Crystal & Space group & Method & Remark & YSc$_{3}$N$_{4}$–YIn$_{3}$N$_{4}$ mixing energy (P$\bar{4}$3m endmembers as reference) [meV/atom] \\
\hline
YSc$_{2}$InN$_{4}$ & P$\bar{4}$2m & HSE06 & doubtful: it includes the strain energy of another functional's geometry & -4.078 \\